{"formula": "W2RuNi", "sg": "Pmm2, #25", "case": "+2% uniaxial strain along [001], other dimensions held", "xc": "r2SCAN", "mean Fermi speed [10⁵ m/s]": 3.490, "strain-induced change in total energy [meV per atom]": 7.475, "uniaxial stress (+ tensile, − compressive) [GPa]": 8.441}
{"formula": "Au3Cu", "sg": "P4/mmm", "xc": "HSE06", "remark": "doubtful", "mean Fermi speed [10⁵ m/s]": 13.49}
{"formula": "Ni2AuIn", "sg": "P4/mmm, #123", "xc": "AM05", "remark": "doubtful", "mean Fermi speed [10⁵ m/s]": 3.649}
{"formula": "AgZr", "sg": "P-3m1", "xc": "TM", "remark": "doubtful", "mean Fermi speed [10⁵ m/s]": 2.879}
{"formula": "Pd2AgSn", "sg": "P4/mmm, #123", "case": "on the lattice of Au2AgSn", "xc": "LDA", "remark": "doubtful", "mean Fermi speed [10⁵ m/s]": 6.820}
{"formula": "Hf2MnRh", "sg": "P4/mmm, #123", "case": "+1.6% uniaxial strain along [110], other dimensions held", "xc": "PBEsol", "remark": "doubtful", "mean Fermi speed [10⁵ m/s]": 3.753}
{"formula": "Sn3C", "sg": "R-3m", "xc": "HSE06", "remark": "doubtful", "mean Fermi speed [10⁵ m/s]": 10.82}
{"formula": "AgRuGa", "sg": "Pmmm, #47", "xc": "SOGGA", "remark": "doubtful", "mean Fermi speed [10⁵ m/s]": 5.131}